First-principles data

Sc3Au5 (111) surface (P4/mmm); r²SCAN; work function 3.9 eV
Ti5TaOs4 (10-10) surface (R-3m); r²SCAN; work function 3.9 eV
Nd2Th3 (0001) surface (R-3m); r²SCAN; work function 3.4 eV
fluorite-type AuGa2 (100) surface; r²SCAN; work function 4.6 eV
Y3Cu2Ga (01-14) surface (P-3m1); r²SCAN; work function 3.5 eV
Tb3CoNi (40-3) surface (C2/m); r²SCAN; work function 2.7 eV
TiAu4 (121) surface (I4/m); r²SCAN; work function 5.0 eV
FeCoAs4 (P2/m), (010) surface; r²SCAN; work function 4.7 eV